Simulation summary

cubic SrTiO3 (Pm-3m) with Y on 6.25% of the Sr sites (1.0×10²¹ cm⁻³) (periodic array of neutral dopants, at the undoped r2SCAN lattice, no spin-orbit coupling) was studied in LAK on r²SCAN geometries (remark: not checked against measurements; forms that distort the whole host were lower), where its rms electron–impurity matrix element times supercell volume at momentum transfer 0.80 Å⁻¹, 0.09 eV from the band edge equals 5 eV Å³. Within HSE06 on r²SCAN geometries, Sc-doped InGaZnO₄ (R3m, 11.1% of Ga sites substituted, 1.4×10²¹ cm⁻³) (crystal with Ga and Zn in separate layers, periodic array of neutral dopants, at the undoped r2SCAN lattice, no spin-orbit coupling) (remark: not checked against measurements) is found to have an rms electron–impurity matrix element times supercell volume at momentum transfer 0.73 Å⁻¹, 1.51 eV from the band edge of 57 eV Å³.